Simulation summary

With GGA-PBEsol, we obtain for cubic In3AlN4 [No. 215] an energy of mixing from AlN and InN in the F-43m structure of 32.73 meV/atom.
With PET-MAD-S 1.6 (machine-learned potential), we obtain for cubic InAl3N4 [No. 215] an energy of mixing from AlN and InN in the F-43m structure of 54.01 meV/atom.